Calculated properties

Compound	Space group	System	Functional	Remark	Result
Zr2PtGe2	No. 12	-	PBEsol	-	DOS near EF (about ±0.2 eV) 0.477 states/eV per atom
CaAgCuSi2	No. 119	(100) facet, 8.2 Å thick layer	r²SCAN	-	DOS near EF (about ±0.2 eV) 0.319 states/eV per atom
Cu2Al3	No. 164	point defect Pb_Cu, 1 out of 12	LAK	doubtful: it includes the strain energy of another functional's geometry	substitution energy E_sub 3.90 eV
CmO2	Fm-3m	(311) surface, 9.7 Å film	PBEsol	doubtful	DOS near EF (about ±0.2 eV) 0.656 states/eV per atom; spin polarization around the Fermi energy 100 %
HfTiS2Se2	No. 6	two-dimensional (2D) nanosheet, 2-layer-thick film	rVV10	-	DOS near EF (about ±0.2 eV) 0.123 states/eV per atom
SrS (strontium sulfide)	-	thin film exposing the (001) face, thickness of about 15 Å, with substitution of the outermost Sr by Zn	PBEsol	-	mean distance to the closest neighbouring atom 2.659 Å; thickness t measured between outermost atomic centres 11.67 Å; distance from a substituted site to the nearest host atom in the film 2.370 Å
Mg2YAg	No. 63	neutral point defect V_Mg, 32-atom simulation cell	HSE06	-	DOS near EF (about ±0.4 eV) 0.528 states/eV per atom
Y2CoSi2	No. 12	(010) facet, 4.1 Å thick layer	r²SCAN	-	total magnetic moment per atom 0.23 μ_B/atom
L12 trinickel silicide	-	-	SG4	-	DOS near EF (about ±0.4 eV) 0.639 states/eV per atom
Li7VN4 (lithium nitridovanadate)	No. 137	neutral point defect N_Li (next to 4 Li, 4 N and 2 V), supercell size: 48 atoms, reference: pure elements	PBEsol	-	energy of formation 3.24 eV
HfIrCu4	F-43m	-	PBEsol+SOC	-	DOS near EF (about ±0.4 eV) 0.610 states/eV per atom
MoPd2	No. 166	(0001) facet, 13.5 Å thick layer	MEAM (force field)	-	surface formation energy 1.11 J m-2